[SevenNet-0 (machine-learned potential)] Al1 Ge7 Zr4 (C2, no. 5), neutral missing Al atom (VAl), 48-atom cell, from the pure elements: defect formation enthalpy ΔHf = 0.94 eV
[HSE06] Al1 Au1 Ca1 (Pnma, no. 62), neutral Ca antisite on the Au site (CaAu), 24-atom cell, from the pure elements (remark: doubtful: it includes the strain energy of another functional's geometry): defect formation enthalpy ΔHf = 3.68 eV
[PBEsol] Al2 As1 Ga2 P3 (P1, no. 1), neutral P antisite on the As site (PAs) (next to 2 Al and 2 Ga), 32-atom cell, from the pure elements: defect formation enthalpy ΔHf = -0.27 eV
[SOGGA11] Ba4 Bi1 O1 Te1 (Cmcm, no. 63), neutral missing Te atom (VTe), 28-atom cell, from the pure elements (remark: doubtful: it includes the strain energy of another functional's geometry): defect formation enthalpy ΔHf = 4.09 eV
[PBEsol] K3 Ni1 O2 (P42/mnm, no. 136), neutral missing K atom (VK) (12-fold site), 24-atom cell, from the pure elements: defect formation enthalpy ΔHf = 0.34 eV
[r²SCAN] Ga3 Ir1 Sc3 (C2/m, no. 12), neutral missing Sc atom (VSc) (9-fold site), 42-atom cell, from the pure elements: defect formation enthalpy ΔHf = 3.38 eV
[PBEsol] CuI, neutral I vacancy in a sheet, 36-atom cell, I-rich: defect formation enthalpy ΔHf = 2.48 eV
[PBEsol] P1 Ru1 Zr1 (P31m, no. 157), neutral missing P atom (VP) (next to 6 Ru and 3 Zr), 27-atom cell, from the pure elements: defect formation enthalpy ΔHf = 2.71 eV
[r2SCAN+D3(BJ)] Ta2Sn3Se10 (P-3m1), neutral Ta-on-Sn antisite (site 2 of 2), 45-atom cell, from the pure elements: defect formation enthalpy ΔHf = -1.16 eV
[r2SCAN+SOC] Mg3LaAl8 (P3), neutral Al vacancy (site 1 of 4), 36-atom cell, from the pure elements: defect formation enthalpy ΔHf = 0.66 eV
[r²SCAN] Sr2Ir3AgSn4 (P-4m2), neutral Ag-on-Sn antisite (site 1 of 3), 30-atom cell, from the pure elements: defect formation enthalpy ΔHf = 1.46 eV
[r²SCAN] ordered W0.25Mo1.75N (Pmm2, no. 25), neutral W antisite on the Mo site (WMo) (site 7 of 7), 24-atom cell, from the pure elements: defect formation enthalpy ΔHf = 0.39 eV
[r²SCAN] As1 Pt5 Zr1 (P4/mmm, no. 123), neutral Pt antisite on the Zr site (PtZr), 28-atom cell, from the pure elements: defect formation enthalpy ΔHf = 4.25 eV
[r2SCAN+SOC] Lu1 Pd2 Si2 (I4/mmm, no. 139), neutral missing Si atom (VSi), 25-atom cell, from the pure elements: defect formation enthalpy ΔHf = 2.10 eV
[PET-OMat-S (machine-learned potential)] Fe1 Si1 Ti1 (P-62m, no. 189), neutral Si antisite on the Ti site (SiTi), 27-atom cell, from the pure elements: defect formation enthalpy ΔHf = 2.43 eV
[PBEsol] Ag1 Pt1 Ru2 (Cm, no. 8), neutral Pt antisite on the Ag site (PtAg), 36-atom cell, from the pure elements: defect formation enthalpy ΔHf = -0.28 eV
[PBEsol] B2 Ca3 Pt6 Si1 (C2/m, no. 12), neutral missing Ca atom (VCa) (20-fold site), 36-atom cell, from the pure elements: defect formation enthalpy ΔHf = 2.32 eV
[r²SCAN] La3 O12 Ti4 (Amm2, no. 38), neutral missing La atom (VLa) (site 3 of 3), 38-atom cell, from the pure elements: defect formation enthalpy ΔHf = 6.88 eV
[HSE06] ordered Sr0.25Ca0.75Au (P4/mmm, no. 123), neutral Ca antisite on the Au site (CaAu), 32-atom cell, from the pure elements (remark: doubtful: it includes the strain energy of another functional's geometry): defect formation enthalpy ΔHf = 2.18 eV
[HSE06] C1 Ta1 Ti1 (R3m, no. 160), neutral missing C atom (VC) (site 1 of 2), 24-atom cell, from the pure elements (remark: doubtful: it includes the strain energy of another functional's geometry): defect formation enthalpy ΔHf = 2.80 eV
[r2SCAN+SOC] Au1 Cu1 Mg4 Rh2 (R-3m, no. 166), neutral missing Au atom (VAu), 32-atom cell, from the pure elements (remark: doubtful: it includes the strain energy of another functional's geometry): defect formation enthalpy ΔHf = 1.56 eV
[PET-MAD-S 1.6 (machine-learned potential)] Mo1 Ti4 (P-1, no. 2), neutral Ti antisite on the Mo site (TiMo), 30-atom cell, Ti-rich (remark: doubtful: it relaxed to a cell whose proportions differ from the given one's by over 8%): defect formation enthalpy ΔHf = 0.21 eV
[PBEsol] Ba1 Sn2 Sr1 Zn2 (P-3m1, no. 164), neutral Zn antisite on the Sn site (ZnSn), 24-atom cell, from the pure elements: defect formation enthalpy ΔHf = 1.34 eV
[r²SCAN] Sr3Cr2O8 (R-3m), neutral Cr vacancy, 26-atom cell, from the pure elements (remark: doubtful: the cell, or its vacuum, may be too small for this result): defect formation enthalpy ΔHf = 12.05 eV